Formula & Symmetry & Theory & Mass per unit volume [g/cm3] & Mean nearest-neighbour (NN) spacing [angstrom] & a [angstrom] & Lattice parameter b [angstrom] & Unit cell dimension c [angstrom] & Average of the 4 shortest interatomic distances from the S site [angstrom] \\
\hline
Mg4CdHgS6 & P1 & HSE06 & 3.534 & 2.464 & 7.022 & 7.023 & 7.034 & 2.485 \\